We ran r²SCAN on the (001) surface of Ni3In2Bi2 (C2/m) (15.4 Å film) and found that its specific surface energy is 0.59 J/m2.
We ran SevenNet-0+D3(BJ) (machine-learned potential) on the (100) surface of Zn6SeTe5 (C2) (6.4 Å film) and found that its specific surface energy is 0.43 J/m2.
We ran GGA-PBE on TiTaRu2 (110) (Fm-3m, #225) (8.8 Å film) and found that its specific surface energy is 2.18 J/m2.
When Sr2Pt2Cd (100) (Immm, #71) (9.1 Å film) is calculated with MACE-MPA-0 (machine-learned potential), the specific surface energy is 0.67 J/m2.
We ran GGA-PBEsol on the (001) surface of galena (PbS) (Fm-3m) (8.9 Å film) and found that its specific surface energy is 0.31 J/m2.
We ran GGA-PBEsol on the (001) surface of Ru2Si (Pnma) (11.1 Å film) and found that its specific surface energy is 2.70 J/m2.
We ran PBEsol+D3 on Ca2NH (11-20) (P-3m1, #164) (5.3 Å film) (remark: doubtful: it includes the strain energy of another functional's geometry) and found that its specific surface energy is 1.26 J/m2.
We ran GGA-PBEsol on the (001) surface of B33 ZrNi (Cmcm) (6.0 Å film) and found that its specific surface energy is 2.15 J/m2.